Crystal & Space group & Case & Theory & Remark & Relaxation volume in charge state +1 with the Fermi level at the valence band maximum [Å^3] & Relaxation volume for q = +1, E$_F$ at the CBM [Å^3] & Slope of defect formation energy vs. (001) biaxial tensile strain, charge state +1, Fermi level at VBM [meV/%] & Strain derivative of the defect formation energy under uniaxial tension along [100], charge state +1, Fermi level at the VBM [meV/%] \\
\hline
monoclinic HfO$_2$ & P2$_1$/c & defect pair of a Lu dopant on a Hf site and a W dopant on a Hf site, global-minimum configuration found for each charge state & HSE06 & not checked against measurements & -0.5 & -0.4 & 35 & 33 \\